{"formula": "formation of [Ni(NH3)(H2O)5]²⁺ from [Ni(H2O)6]²⁺ and NH3 in aqueous solution with release of H2O", "xc": "LC-ωPBE-D3(BJ)/SMD//B3LYP-D4 with no outer waters", "remark": "the same calculation in ωB97M-V/SMD missed its lab check; the method's mean absolute error on like measurements is 8.8 log units", "log10 of the stability constant at 25 °C": 7.9}
{"formula": "gaseous TaF4(OtBu)⁻", "case": "doublet, anion of: (tert-butoxo)tetrafluorotantalum", "xc": "ωB97X-D3(BJ)", "Hirshfeld charge on Ta [e]": 0.62, "least positive Hirshfeld charge at a single F center [e]": -0.32, "maximum Hirshfeld partial charge among the F atoms [e]": -0.31, "Hirshfeld charge of the tert-butoxy group [e]": -0.36, "Hirshfeld spin density on Ta": 0.82, "minimum Hirshfeld spin population on any F atom": 0.01}
{"formula": "reaction MoO2Br2(g) + 2 NH3(g) → Mo(s) + N2(g) + 2 HBr(g) + 2 H2O(g)", "xc": "rev-vdW-DF2", "remark": "this method missed its lab check, putting depositions too far uphill", "ZPE-uncorrected reaction energy (electronic energies only) [eV]": 2.32, "thermodynamic driving force as ΔG of reaction at 200 °C, each gas at 1 bar [eV]": 0.80, "thermodynamic driving force as ΔG of reaction at 300 °C, each gas at 1 bar [eV]": 0.54, "thermodynamic driving force as ΔG of reaction at 400 °C, each gas at 1 bar [eV]": 0.28}
{"formula": "SiO2-covered 4H-SiC(11-20)", "case": "O atom (bonded to 1 C at 1.20 Å; bonded to the added C; 1.8 Å into the amorphous SiO2 from the interface) at interstitial C (charge 0; 0.8 Å into the amorphous SiO2 from the interface) in a stack", "xc": "HSE06 ΔSCF", "remark": "atoms' shifts narrowly missed their lab check; one small model of the interface; atoms move off their sites", "O 1s XPS peak shift toward higher binding energy from the average position inside the amorphous SiO2 before the defect is introduced [eV]": -1.63}
{"formula": "LaF3(0001) surface", "case": "reaction La* + 3 F* + 3 C2H6(g) → La vacancy + La(C2H5)3(g) + 3 HF(g) at a top La atom (originally bonded to 9 F), A = 1.33 nm² per surface cell", "xc": "rev-vdW-DF2//r²SCAN+rVV10", "remark": "r2SCAN+rVV10 missed its lab check on which materials etch", "ΔE_rxn per atom removed (overall reaction) [eV]": 13.58}
{"formula": "cyclo-CCH(O)CH2CH2CCHCH2CH2 adsorbed on Ru(0001)", "xc": "RPBE//rev-vdW-DF2", "remark": "the same calculation in rev-vdW-DF2 missed its lab check", "E_form (ref. H2O(g), CH4(g), H2(g)) [eV]": 10.37}
{"formula": "HCl on the W-ended clean WC(0001) slab", "case": "molecular adsorbate, areal density 1.14 nm⁻²", "xc": "RPBE", "remark": "the same calculation in r2SCAN+rVV10 missed its lab check; at best metastable, as a reacted form is lower in r2SCAN+rVV10", "E_slab+ads − E_slab − E_ads,free [eV]": 0.03}
{"formula": "the reaction SiH3CH3* → CH3* + SiH3* on Sc/Si-terminated ScSi(010) (axes c < a < b)", "xc": "harmonic transition-state theory on rev-vdW-DF2", "remark": "this method missed its lab check on barriers", "log10(k_1/s⁻¹), forward step, T = 200 °C": 7.2, "log10(k_1/s⁻¹), forward step, T = 300 °C": 8.3, "log10(k_1/s⁻¹), forward step, T = 400 °C": 9.0, "log10 of the reactive sticking probability at 300 °C": 0.0}